Computed values

Task: estimate the r2SCAN result for the recoil ejection of F from the surface of Si$_{0.5}$Ge$_{0.5}$ (100) (2×1) dimer-reconstructed surface, one H per dimer atom, partly F-substituted (6.5 F/nm² in place of H) (kick along the outward normal to the F atom, which has 1 F-Si bond to the surface and is outermost, 1.22 nm² cell at 0 K) (remark: Bader's method divides the host's own bonds unreliably).
Answer: average net atomic charge (Bader) per Si atom bonded to it before the recoil is applied 2.53 e